DFT results

Ta9Sn2Pb (C2/m) | HSE06 (remark: doubtful) | mixing energy relative to Ta3Sn and Ta3Pb in the P4/mmm structure 0.049 meV/atom